Within DFT-PBEsol, wurtzite GaN with Sc on 50% of the cation sites ((0001) film at +2% biaxial strain, one quasi-random Ga24Sc24N48 cell) (remark: not checked against measurements) is found to have a κ_⊥ (static, perpendicular to c, fixed strain) of 12.26 and an ε_33^S (static) of 20.66. wurtzite AlN with 25% Sc on the cation sublattice, the Sc atoms occupying only every other basal plane (stress-free conditions, Al36Sc12N48 computational cell, 48 formula units reversing polarization by the lowest-barrier unconstrained path located) was studied in HSE06 on r2SCAN+rVV10 geometries (remark: not checked against measurements), where its polarisation switching barrier equals 73.5 meV per formula unit. An O atom (bonded to 2 Ga and 1 Zn; 1.85 Å from the defect) at interstitial H (charge +1; as a hydroxyl; nearest metals In at 2.5 Å, Zn at 2.6 Å, In at 2.6 Å, Zn at 2.7 Å and Ga at 2.9 Å) in low-density a-InGaZnO4 (ρ = 5.53 g/cm³) was studied in DFT-r2SCAN (remark: not checked against measurements; a learned potential made the glass; includes a lasting rearrangement of the glass; without the cell's charged background, about 0.2 eV higher per unit of positive charge; with the core hole its sign may differ), where its O 1s binding energy shift in the initial-state approximation, relative to the O mean in the pristine film equals 0.42 eV and its initial-state contribution to the O 1s binding energy shift, referenced to the same atom with no defect present equals 0.33 eV. The palladium vacancy (V_Pd) in Pd2Si (palladium silicide) (P-62m) was studied in RPBE (remark: the same calculation in r2SCAN missed its lab check on diffusion in compounds; the crystal distorts easily, so it may depend on the cell), where its E_m in the basal plane equals 0.81 eV, its basal-plane diffusion activation energy Q, E_f + E_m, stoichiometric composition at 300 °C equals 1.63 eV, its E_m along c equals 0.70 eV and its activation enthalpy for diffusion parallel to c, ΔH_f + ΔH_m, at stoichiometry and 300 °C equals 1.53 eV. Pt on Ga's site in zinc-blende GaAs (F-43m) was studied in r2SCAN with HSE06 band edges (remark: a further charge may be stable), where its most positive thermodynamically stable charge state equals 1 e. the intermediate in the aqueous cleavage of the Si-O bond of Si(OH)3-OSi(OH)3 (a cluster model of SiO2) by water (helped by F⁻) (3 further explicit waters, etchant at 1 mol/L, associative path; at this point: adduct) was studied in ωB97M-V/SMD//B3LYP-D4, where its Wiberg bond index (WBI) for the Si-O bond to the departing group equals 0.64, its net atomic charge of the silicon centre from intrinsic atomic orbitals equals 1.86 e and its IAO charge on the leaving O equals -1.03 e. Within RPBE + Boltzmann transport, the Ag-Au-Zn compound AgAuZn2 (Fm-3m) (remark: the same calculation in r2SCAN missed its lab check) is found to have a ρ_ph(295 K) of 8.51 micro-ohm cm, a ρ_ph(373 K) of 10.8 micro-ohm cm and a ρ_ph(673 K) of 19.5 micro-ohm cm. Within DFT-r2SCAN, a carbon atom occupying an aluminum lattice site neighboring a hafnium atom occupying an aluminum lattice site (C_Al–Hf_Al) in α-Al2O3 (R-3c) (charge +2, C3 symmetry, atom: the defect's C, with 3 O as neighbours) is found to have an Einstein frequency along the stiffest axis (all other atoms fixed) of 1236 cm-1, an Einstein-oscillator wavenumber ν̃_E for one atom vibrating along its second-stiffest axis in an otherwise rigid lattice of 1233 cm-1 and an Einstein-oscillator wavenumber ν̃_E for one atom vibrating along its axis of smallest force constant in an otherwise rigid lattice of 735 cm-1. gaseous Cu(acac)(PH3) (name: (acetylacetonato)(phosphine)copper) was studied in ωB97M-V without VV10//ωB97X-D3(BJ), where its permanent electric dipole moment equals 2.25 D. Interstitial Mg in Al7BN8 (Cm) (an ordered alloy) was studied in DD-RSH-CAM (remark: the guest may have taken a host atom's site; this charge state isn't settled), where its shortest Mg–N separation, defect charge -1 equals 2.07 Å and its shortest Mg–N separation, defect charge -2 equals 2.06 Å. Within HISS, F on O's site in amorphous In-Ga oxide (In:Ga = 2:1) (at an O site originally bonded to Ga at 1.90 Å, In at 2.03 Å, In at 2.18 Å, Fermi level at the conduction band minimum, against ½F2 and ½O2) (remark: a learned potential made the glass; not checked against measurements; one site in one model; includes a lasting rearrangement of the glass) is found to have a ΔE_f (charge -1) of 0.23 eV. Within RPBE//rev-vdW-DF2, dissociation of adsorbed Al(C2H5) into Al* and C2H5* on Al/Rh-terminated RhAl(110) (remark: this method puts whole depositions too far uphill) is found to have a surface reaction energy ΔE, each adsorbate in its own cell of 1.27 eV.